When Ca$_2$MnBiO$_6$ (C2/m) is calculated with HSE06 (remark: not the ground state; doubtful: it includes the strain energy of another functional's geometry), the ΔH$_f$ is -1.95 eV/atom.